First-principles data

monoclinic MoNi$_2$Si$_2$ (P2$_1$/c) was studied in r²SCAN, where its ΔH$_f$ equals -0.47 eV per atom.
Within r²SCAN+rVV10, monoclinic RuVO$_5$ (P2$_1$/c) is found to have a ΔH$_f$ of -1.77 eV per atom.
Within r²SCAN, Ba8Ca4Ru4Sb13 (P-1) is found to have a ΔH$_f$ of -0.92 eV per atom.
Within r²SCAN, titania-II (Pbcn) is found to have a ΔH$_f$ of -3.32 eV per atom. Experiment gives TiO2 (rutile, P42/mnm) a formation enthalpy of -945 kJ/mol (298.15 K).
Within r²SCAN, orthorhombic ZnSi$_2$O$_5$ (Cmme) is found to have a ΔH$_f$ of -2.65 eV per atom.
HfRu2Te6 (R-3m) was studied in r²SCAN+rVV10, where its ΔH$_f$ equals -0.36 eV per atom.
Within PBEsol, Ti3Mn3GaSi2 (P-62m) is found to have a ΔH$_f$ of -0.54 eV per atom.
triclinic Fe$_8$SiB$_{15}$ (P1) (no spin) was studied in r²SCAN, where its ΔH$_f$ equals -0.08 eV per atom.